Calculated properties

r2SCAN on HSE06 geometries predicts that a N-on-B antisite in c-BN (charge +1, spin 1/2, about C3v symmetry, nucleus: B with 4 N at 1.55 to 1.57 Å, 2.8 Å from the atom with the most spin, mean of 3 alike) (remark: in a test radical the isotropic part was over 25% off the all-electron value) has an isotropic ¹¹B hyperfine coupling a of 0.09 MHz and an axial ¹¹B hyperfine coupling b (A∥ = a + 2b) of 0.80 MHz.
DFT (r2SCAN) predicts that Te-substituted GaAlAs2 (P-4m2, 6.25% of the As sublattice, dopant concentration 1.4×10²¹ cm⁻³) (ordered alloy, neutral dopants in a periodic supercell, undoped r2SCAN lattice parameters, without SOC) (remark: not checked against measurements) has a calculated band gap of the undoped host of 1.448 eV.
rev-vdW-DF2 predicts that SF6 adsorbed on the clean Cu(100) surface (coverage 0.99 per nm², reacted: split into SF3 (unbound) and 3 × F (on Cu), 3 S-F bonds opened) (remark: the same calculation in r2SCAN+rVV10 missed its lab check; other products may be lower) has a reactive adsorption energy from the gas (negative if exothermic) of -2.56 eV.
RPBE//r2SCAN+rVV10 gives the reaction Ga(CH3)3(g) → Ga(CH3)2* + CH3* (dissociative adsorption; Ga(CH3)2 goes to the As atom and CH3 to the Ga atom) at two top atoms that face each other across a trough (bare Ga and bare As) on unpassivated clean GaAs(110) surface (lateral cell area of 1.35 nm²) (remark: not checked against measurements) a reaction energy (from the separated reactants to the product) of 0.10 eV.
r2SCAN ΔSCF on r2SCAN+rVV10 geometries gives an O atom (in C9H21O3Ti; bonded to C and Ti) of the adsorbed product of the step O-H* + Ti(OiPr)4 → O-Ti(OiPr)3* + iPrOH on hydroxylated monoclinic HfO2(-111) surface (2.3 terminal OH/nm², 2.3 bridging OH/nm²) (adsorbed at an areal density of 0.76/nm²) (remark: not checked against measurements; the product may have lower forms) a core-level O 1s binding-energy shift (relative to O bonded to C and Ti in gaseous Ti(OiPr)4) of -0.03 eV and an initial-state part of the O 1s shift (relative to O bonded to C and Ti in gaseous Ti(OiPr)4) of 0.99 eV.
HISS predicts that W on Si's site in 3C-SiC (F-43m) (net spin 0 μB at charge +2 and 1 μB at charge +1) (remark: such values missed their lab check) has a relaxation energy (charge +2, from the geometry of charge +1) of 0.37 eV, a Huang Rhys factor (charge +2, from the geometry of charge +1) of 4.2, an effective phonon energy (charge +2, along the +2/+1 configuration coordinate) of 81 meV, a relaxation energy (charge +1, from the geometry of charge +2) of 0.37 eV, a Huang Rhys factor (charge +1, from the geometry of charge +2) of 4.2 and an effective phonon energy (charge +1, along the +2/+1 configuration coordinate) of 80 meV.
hybrid DFT (HSE06) gives O interstitial in a TiN(001)/monoclinic HfO2(010)/TiN(001) stack containing 7.5 additional O per nm² (in HfO2 (monoclinic), d = 8.1 Å from the outer electrode plane at interface 1, 9.4x10^13 cm^-2) (remark: one site in one model; a lone defect's would differ; far spins add noise; only one void was searched; not checked against measurements) a formation energy at the electrode's Fermi level (against O2 molecules) of -0.06 eV.
r2SCAN on HSE06 geometries gives a pair made of Mg on the Al site and Mg on the Al site in theta-Al2O3 (charge 0, spin 1, on the Al site with 6 O at a mean 1.93 Å and the Al site with 6 O at a mean 1.93 Å, about Ci symmetry, nucleus: Al with 6 O at 1.87 to 1.96 Å, 1.96 Å from the atom with the most spin, mean of 2 alike) a quadrupole coupling eQVzz/h of ²⁷Al of 3.93 MHz and a net spin on the atom (in its Voronoi cell) of -0.006 electrons.
HSE06 ΔSCF on r2SCAN+rVV10 geometries predicts that a B atom (in BCl2; bonded to 2 Cl, and to O of the surface) of reacted BCl3 (split into BCl2 (on O and Zn) and Cl (on Zn)) on bare wurtzite ZnO(10-10) (coverage 0.75 per nm²) (remark: not checked against measurements; other products may be lower; less sure, as electrons probably drifted into a level that the hole pulls down) has a core-level B 1s binding-energy shift (relative to B bonded to 3 Cl in gaseous BCl3) of -1.36 eV.
PBEsol on HSE06 geometries gives a pair made of an interstitial H atom and Si on the Zr site in baddeleyite (ZrO2) (charge 0, spin 1/2, about C1 symmetry, nucleus: O with 3 Zr at 2.10 to 2.20 Å, 2.63 Å from the atom with the most spin) (remark: this charge is never the stable one) an isotropic ¹⁷O hyperfine coupling a of -18.3 MHz, an axial ¹⁷O hyperfine coupling b (A∥ = a + 2b) of -3.95 MHz, a quadrupole coupling eQVzz/h of ¹⁷O of 0.84 MHz and a net spin on the atom (in its Voronoi cell) of 0.036 electrons.
r2SCAN+rVV10 gives hydroxylated tetragonal SrTiO3(001) (SrO termination, reconstructed) with Sr-Sr bridging OH and lattice OH, after replacing 3.3 OH per nm² with Cl (A = 1.21 nm² per surface cell) a mean Bader charge (added Cl bonded to 2 Sr) of -0.79 e and a mean Cl-Sr bond length (added Cl bonded to 2 Sr) of 2.915 Å.
RPBE on r2SCAN geometries predicts that Cd diffusion via vacancies in tetragonal N2 Ta1 Ti1 (I4_1/amd, #141) (ordered alloy, substitutional on the N site, paired with a N vacancy) (remark: the same calculation in r2SCAN missed its lab check) has an activation energy of diffusion at a fixed vacancy concentration of 1.70 eV.
transition-state theory with Eckart tunneling on r2SCAN-D4//ωB97X-D3(BJ) predicts that the gas-phase reaction RuO4 + SiCl(OSiH3)3 → RuO3(OSi(OSiH3)3)Cl (second reactant: a molecular model of a chloride; surface modeled: silica) (remark: not checked against measurements) has a log10 of the rate constant in cm³ molecule⁻¹ s⁻¹ (100 °C, high-pressure limit) of -32.8, a log10 of the rate constant in cm³ molecule⁻¹ s⁻¹ (200 °C, high-pressure limit) of -29.1, a log10 of the rate constant in cm³ molecule⁻¹ s⁻¹ (300 °C, high-pressure limit) of -26.7 and a log10 of the rate constant in cm³ molecule⁻¹ s⁻¹ (400 °C, high-pressure limit) of -24.9.
HISS predicts that carbon substituted for silicon near the interface of SiO2 with the (1-100) face of 4H-SiC (distance to interface 1 = 0.3 Å, in a-SiO2, nearest neighbors 1 × C, 3 × O) (remark: one site in one model; one charge is only metastable; involves a charge that breaks a bond of the interface's own; the same calculation in HSE06 missed its lab check) has a transition level above valence band of 4H-SiC (0/-1) of 4.43 eV.
r2SCAN+rVV10 on rescaled r2SCAN geometries gives Cl trapped at a vacancy of C in trigonal C1 W2 (P-31m, #162) (symmetry-distinct C site of lowest energy, 6 Cl–W and 7 Cl–C contacts, vacancy creation included, Cl via conversion of HCl to H2, elemental C reservoir) (remark: not checked against measurements) a solution energy (without zero-point energy) of 5.20 eV and a solution energy (with zero-point energy from r2SCAN) of 5.21 eV.
DFT (r2SCAN) predicts that an O atom (bonded to 3 In and 1 Zn; 3.25 Å from the defect) at an O vacancy (charge 0; the missing O was bonded to 2 In, 1 Ga and 1 Zn; nearest metals Ga at 2.2 Å, Zn at 2.2 Å, In at 2.3 Å, In at 2.6 Å and In at 3.0 Å) in amorphous In-Ga-Zn oxide (In:Ga:Zn = 2:1:1) (remark: not checked against measurements; a learned potential made the glass; includes a lasting rearrangement of the glass; with the core hole its sign may differ) has an initial-state O 1s binding-energy shift (relative to its element's mean in the defect-free film) of 0.09 eV and an initial-state O 1s binding-energy shift (relative to the same atom without the defect) of -0.15 eV.